{"formula": "monolayer MoS2 decorated with F at 1.4 per nm²", "case": "recoil ejection of SF2 from the surface, 1.40 nm² cell, 0 K, initial velocity along the outward normal given to the whole SF2 unit, which is anchored by 3 S-Mo bonds and whose S sits 1.35 Å below the top atom", "xc": "r2SCAN molecular dynamics", "remark": "not checked against measurements", "outward kinetic energy left to the SF2 once it has escaped (estimated after a recoil of 2.749 eV) [eV]": 0.35, "outward kinetic energy left to the SF2 once it has escaped (estimated after a recoil of 4.268 eV) [eV]": 1.59}